First-principles data

compound & space group & system & theory & calculated band gap [eV] & experimental value \\
\hline
zinc-blende SiGe & F-43m & (110) surface, 11.8 Å film, hydrogen-capped & HSE06@PBE & 1.58 & Si0.5Ge0.5 (alloy, amorphous): optical gap 1.43 eV (film, hydrogenated a-Si,Ge:H, about 50 at.% Ge, magnetron sputtered, Tauc plot) \\